Calculated properties

crystal & case & functional & remark & result \\
\hline
the aqueous equilibrium [CrO2F(OH)] + HF ⇌ [CrO2F2] + H2O & - & ωB97M-V/SMD//B3LYP-D4 with no outer waters & not checked against measurements, and ωB97M-V/SMD's mean absolute error on binding constants is 8.1 log units & log10 of the equilibrium constant at 25 °C -1.8; standard Gibbs energy of reaction at 25 °C 10.0 kJ/mol \\
aqueous complexation equilibrium SbCl$_{2}$(OH)$_{2}$⁻ + H⁺ + Cl⁻ = SbCl$_{3}$(OH)⁻ + H$_{2}$O & - & ωB97M-V/SMD//B3LYP-D4 with no outer waters and a literature proton hydration energy & not checked against measurements, and ωB97M-V/SMD's mean absolute error on binding constants is 8.1 log units & log10 of the equilibrium constant at 25 °C 6.2; standard Gibbs energy of reaction at 25 °C -35.3 kJ/mol \\
aqueous equilibrium [TiO(H2O)5]²⁺ + HSO4⁻ + H⁺ ⇌ [Ti(SO4)(H2O)5]²⁺ + H2O & ligand, in any protonation state: sulfate & ωB97M-V/SMD//B3LYP-D4 with no outer waters and a literature proton hydration energy & not checked against measurements, and ωB97M-V/SMD's mean absolute error on binding constants is 8.1 log units & log10 of the equilibrium constant at 25 °C -15.2; standard Gibbs energy of reaction at 25 °C 86.8 kJ/mol \\
aqueous equilibrium [TeO(OH)5]⁻ + C6H6O2 ⇌ [TeO(C6H4O2)(OH)3]⁻ + 2 H2O & ligand, in any protonation state: catecholate & ωB97M-V/SMD//B3LYP-D4 with 12 explicit outer waters & not checked against measurements, and ωB97M-V/SMD's mean absolute error on binding constants is 1.8 log units & log10 of the equilibrium constant at 25 °C 3.6; standard Gibbs energy of reaction at 25 °C -20.6 kJ/mol \\
binding of HF to [SiF(OH)$_{3}$] in water to give [SiF$_{2}$(OH)$_{2}$(H$_{2}$O)] & - & PBE0-D3(BJ)/SMD//B3LYP-D4 with 12 explicit outer waters & not checked against measurements, and ωB97M-V/SMD's mean absolute error on binding constants is 1.8 log units & log10 of the equilibrium constant at 25 °C -1.8 \\
the aqueous equilibrium [Si(OH)4] + C4H6O6 ⇌ [Si(C4H5O6)(OH)3] + H2O & ligand, in any protonation state: L-tartrate & ωB97M-V/SMD//B3LYP-D4 with 12 explicit outer waters plus a DLPNO-CCSD(T) correction found without them & not checked against measurements, and ωB97M-V/SMD's mean absolute error on binding constants is 1.8 log units & log10 of the equilibrium constant at 25 °C 0.5 \\
reaction of [Zr(OH)$_{4}$(H$_{2}$O)$_{2}$] with C$_{2}$F$_{3}$O$_{2}$⁻ and H⁺ in water to give [Zr(C$_{2}$F$_{3}$O$_{2}$)(OH)$_{3}$(H$_{2}$O)$_{2}$] and H$_{2}$O & ligand, in any protonation state: trifluoroacetate & r²SCAN-D4/SMD//B3LYP-D4 with no outer waters and a literature proton hydration energy & not checked against measurements, and ωB97M-V/SMD's mean absolute error on binding constants is 8.1 log units & log10 of the equilibrium constant at 25 °C 7.6 \\
[WO$_{2}$F$_{3}$(OH)]²⁻(aq) + HF(aq) ⇌ [WO$_{2}$F$_{4}$]²⁻(aq) + H$_{2}$O & - & PBE0-D3(BJ)/SMD//B3LYP-D4 with 12 explicit outer waters & not checked against measurements, and ωB97M-V/SMD's mean absolute error on binding constants is 1.8 log units & log10 of the equilibrium constant at 25 °C 3.6 \\
aqueous ligand substitution [TaO(OH)$_{4}$(H$_{2}$O)]⁻ + HF → [TaF(OH)$_{5}$]⁻ + H$_{2}$O & - & PBE0-D3(BJ)/SMD//B3LYP-D4 with 12 explicit outer waters & not checked against measurements, and ωB97M-V/SMD's mean absolute error on binding constants is 1.8 log units & log10 of the equilibrium constant at 25 °C 6.2 \\
ligand-exchange equilibrium [Hf(OH)$_{2}$(H$_{2}$O)$_{6}$]²⁺ + C$_{2}$H$_{8}$O$_{7}$P$_{2}$ ⇌ [Hf(C$_{2}$H$_{6}$O$_{7}$P$_{2}$)(H$_{2}$O)$_{6}$]²⁺ + 2 H$_{2}$O in water & ligand, in any protonation state: 1-hydroxyethane-1,1-diphosphonate & LC-ωPBE-D3(BJ)/SMD//B3LYP-D4 with no outer waters & not checked against measurements, and ωB97M-V/SMD's mean absolute error on binding constants is 8.1 log units & log10 of the equilibrium constant at 25 °C 20.4 \\
the aqueous equilibrium [TaO(OH)3(H2O)2] + C4H6O4 ⇌ [TaO(C4H5O4)(OH)2(H2O)2] + H2O & ligand, in any protonation state: succinate & ωB97M-V/SMD//B3LYP-D4 with no outer waters & not checked against measurements, and ωB97M-V/SMD's mean absolute error on binding constants is 8.1 log units & log10 of the equilibrium constant at 25 °C 3.9; standard Gibbs energy of reaction at 25 °C -22.1 kJ/mol \\
aqueous ligand substitution [SiO(OH)$_{3}$]⁻ + C$_{2}$H$_{4}$O$_{3}$ → [Si(C$_{2}$H$_{2}$O$_{3}$)(OH)$_{3}$]⁻ + H$_{2}$O & ligand, in any protonation state: glycolate & ωB97M-V/SMD//B3LYP-D4 with no outer waters & not checked against measurements, and ωB97M-V/SMD's mean absolute error on binding constants is 8.1 log units & log10 of the equilibrium constant at 25 °C 9.8; standard Gibbs energy of reaction at 25 °C -55.9 kJ/mol \\
the aqueous equilibrium [MoO2(OH)2(H2O)] + C3H4O4 ⇌ [MoO2(C3H3O4)(OH)(H2O)] + H2O & ligand, in any protonation state: malonate & ωB97M-V/SMD//B3LYP-D4 with no outer waters & not checked against measurements, and ωB97M-V/SMD's mean absolute error on binding constants is 8.1 log units & log10 of the equilibrium constant at 25 °C 0.1; standard Gibbs energy of reaction at 25 °C -0.7 kJ/mol \\
binding of HF to [GeF(OH)$_{3}$(H$_{2}$O)] in water to give [GeF$_{2}$(OH)$_{2}$(H$_{2}$O)$_{2}$] & - & DLPNO-CCSD(T)/CBS//B3LYP-D4 plus ωB97M-V/SMD solvation with no outer waters & not checked against measurements, and ωB97M-V/SMD's mean absolute error on binding constants is 8.1 log units & log10 of the equilibrium constant at 25 °C -2.3 \\
the aqueous equilibrium [RuOF4(H2O)] + HF ⇌ [RuOF4(HF)] + H2O & - & LC-ωPBE-D3(BJ)/SMD//B3LYP-D4 with no outer waters & not checked against measurements, and ωB97M-V/SMD's mean absolute error on binding constants is 8.1 log units & log10 of the equilibrium constant at 25 °C -9.3 \\
aqueous ligand substitution [TaF$_{2}$(OH)$_{4}$]⁻ + HF → [TaOF$_{3}$(OH)(H$_{2}$O)]⁻ + H$_{2}$O & - & ωB97M-V/C-PCM//B3LYP-D4 with no outer waters & not checked against measurements, and ωB97M-V/SMD's mean absolute error on binding constants is 8.1 log units & log10 of the equilibrium constant at 25 °C 8.6 \\